Nb4VN6 in P6322 was studied in r²SCAN, where its bulk modulus K equals 266 GPa.
Within r²SCAN, MnTe<sub>2</sub>Ti in No. 164 is found to have a bulk modulus K of 56 GPa.